DFT results

[PBEsol] rubidium molybdenum telluride (RbMo3Te3) in P6_3/m, No. 176, (0001) face, 6.9 Å thick layer: surface energy per unit area = 0.8 J/m^2
[EAM (force field)] AlCu intermetallic in R-3m, No. 166, (10-10) face, 6.4 Å thick layer: surface energy per unit area = 1.4 J/m^2
[PBEsol] lead tin selenide (Pb4SnSe5) in R-3m, No. 166, (010) face, 6.4 Å thick layer: surface energy per unit area = 0.5 J/m^2
[PET-OMat-S+D3(BJ) (machine-learned potential)] Sc2InAl3N6 in P31m, (10-10) surface, 9.8 Å film: surface energy per unit area = 1.7 J/m^2
[PBE] niobium nickel silicide (NbNiSi) in F-43m, No. 216, (110) face, 6.0 Å thick layer: surface energy per unit area = 1.9 J/m^2
[PET-OMat-S (machine-learned potential)] gamma-TiCu in P4/nmm, (001) surface, 11.8 Å film: surface energy per unit area = 2.4 J/m^2
[PBEsol] AuCu2Sn intermetallic in Cmcm, No. 63, (010) face, 9.6 Å thick layer: surface energy per unit area = 0.9 J/m^2
[SevenNet-l3i5 (machine-learned potential)] Ag2Cd intermetallic in Immm, No. 71, (001) face, 18.0 Å thick layer: surface energy per unit area = 0.8 J/m^2
[PBEsol] In3NPAs in P3m1, No. 156, (11-20) face, 8.0 Å thick layer: surface energy per unit area = 0.4 J/m^2
[PET-OMat-S (machine-learned potential)] NiAl5 intermetallic in P2/m, No. 10, (001) face, 6.6 Å thick layer: surface energy per unit area = 0.8 J/m^2
[MEAM (force field)] MnFe2 intermetallic in P-3m1, No. 164, (10-10) face, 6.8 Å thick layer: surface energy per unit area = 2.1 J/m^2
[EAM (force field)] W3Mo2 intermetallic in C2/m, No. 12, (100) face, 12.8 Å thick layer: surface energy per unit area = 3.0 J/m^2
[MEAM (force field)] CoCu intermetallic in C2/m, No. 12, (100) face, 8.2 Å thick layer: surface energy per unit area = 1.5 J/m^2
[rigid-ion Morse (force field)] rock-salt ZnO in Fm-3m, No. 225, (001) face, 17.1 Å thick layer: surface energy per unit area = 1.0 J/m^2
[optB86b-vdW] hafnium titanium silicide (HfTiSi2) in P2_1/m, No. 11, (010) face, 7.4 Å thick layer (remark: doubtful: it includes the strain energy of another functional's geometry): surface energy per unit area = 2.1 J/m^2
[r2SCAN] In2SbAs in Cm, (010) surface, 13.4 Å film (remark: doubtful: it includes the strain energy of another functional's geometry): surface energy per unit area = 0.5 J/m^2
[MACE-MPA-0 (machine-learned potential)] Mn in Fm-3m, No. 225, (111) face, 6.1 Å thick layer: surface energy per unit area = 2.2 J/m^2
[PBE] Ru2GeSi in P2_1, No. 4, (100) face, 9.6 Å thick layer: surface energy per unit area = 1.8 J/m^2
[MACE-MPA-0 (machine-learned potential)] lanthanum nickel tin hydride (LaNiSnH2) in P6_3/mmc, No. 194, (11-20) face, 6.7 Å thick layer: surface energy per unit area = 1.1 J/m^2
[PBE] CdSnTe3 in R3m, (11-20) surface, 4.4 Å film: surface energy per unit area = 0.0 J/m^2
[PBEsol] SnSiO4 in Pmn21, (100) surface, 8.9 Å film: surface energy per unit area = 1.4 J/m^2
[PBEsol] hafnium titanium carbide (Hf2TiC3) in P-3m1, No. 164, (10-10) face, 11.1 Å thick layer: surface energy per unit area = 4.2 J/m^2
[PBE] tantalum niobium phosphide (TaNbP2) in Imm2, No. 44, (100) face, 10.0 Å thick layer: surface energy per unit area = 2.7 J/m^2
[PBE] NaIn intermetallic in Pm-3m, No. 221, (110) face, 10.7 Å thick layer: surface energy per unit area = 0.2 J/m^2